DFT-HSE06 predicts that near-interfacial Cu_i defect in an a-Al2O3/a-InGaZnO4 stack (site in a-InGaZnO4 at 1.2 Å from interface no. 1, coordinated by 4 O in the +3 state and by 3 O in the +1 state) (remark: one site in one model; this method missed its lab check) has an isotropic Cu-63 hyperfine coupling of the atom with the most spin (charge state +2) of -418.4 MHz.